Within rev-vdW-DF2, CH3C(CH2)CH3 on W(110) is found to have a nearest-neighbour C_ads–W_surf distance of 2.21 angstrom, a nearest-neighbour H_ads–W_surf distance of 2.08 angstrom, a C–H bond length in the adsorbate of 1.16 angstrom and a maximum C–C bond distance in the adsorbate of 1.52 angstrom.